We ran r2SCAN+U+rVV10 on SrCo4(TeO3)4Cl2 (C2/c, No. 15) and found that its shear modulus G is 21 GPa and its modulus of elasticity is 54 GPa.
When Mn3Ga2O8 (C2/m, No. 12) is calculated with DFT (r2SCAN), the maximum local moment m_max is 3.26 Bohr magnetons, the saturation magnetization is 0.00 T and the energy gain of the FM state over the most stable alternative spin configuration is -1 meV per magnetic atom.
We ran r2SCAN+DMFT at 600 K with U = 3.5 eV, paramagnetic on YMoO3 (Pnma, No. 62) (u: 3.5, double counting: following, bands: r2scan, kelvin: 600) and found that its Eg (DMFT, paramagnetic) is 1.3 eV, its maximum single-axis long-lived local moment of the paramagnetic phase from DMFT is 2.65 Bohr magnetons and its maximum instantaneous local moment along a single axis (DMFT) is 2.84 Bohr magnetons.
We ran DFT (r2SCAN) on Sc3Ni4Si4 (Immm, No. 71) and found that its cell volume per atom is 14.1 Å³ per atom.
We ran DFT (r2SCAN) on Ca3P14 (P21/c, No. 14) and found that its ΔEf is -0.50 eV atom⁻¹.
We ran hybrid DFT (HSE06) on CsPt2S3 (R-3m) and found that its calculated Eg^dir is 2.20 eV and its calculated fundamental gap including spin–orbit effects is 2.07 eV.
When TaMnCo4 (F-43m, No. 216) is calculated with the RPA on a reaction (on r2SCAN's orbitals), the energy released on reaction with solid S (RPA) is 1.92 eV per S atom.
When cubic antiperovskite Mg3SbN is calculated with r2SCAN+rVV10, the shear modulus G is 70 GPa and the modulus of elasticity is 166 GPa.
We ran DFT (r2SCAN) on rock-salt SrTe and found that its shear modulus G is 22.5 GPa and its modulus of elasticity is 55.6 GPa.
We ran r2SCAN+DMFT at 600 K with a fixed double counting on Ti2Ni3Zn (P-3m1, No. 164) and found that its proportion of states on the magnetic ions at the poorer edge of the DMFT band gap, defined as 0 if the gap is absent or set by a broad band is 0.00 %.
When MgV2O2F6 (P1, No. 1) is calculated with r2SCAN+U, the cell volume per atom is 13.6 Å³ per atom.
When CsBrF6 (R-3, No. 148) is calculated with hybrid DFT (HSE06), the calculated Eg^dir is 5.26 eV.
We ran DFT (r2SCAN) on Ca2AsF (Pmmn) and found that its cell volume per atom is 22.3 Å³ per atom.
When cubic BaZrO3 is calculated with TASK, the calculated direct–fundamental bandgap difference (TASK) is 0.20 eV.
We ran r2SCAN+rVV10 on BiInTe (Pnma, No. 62) and found that its cell volume per atom is 34.5 Å³ per atom.
We ran DFT (r2SCAN) on Li2SrSnSe4 (I-42m, No. 121) and found that its shear modulus G is 18 GPa and its modulus of elasticity is 46 GPa.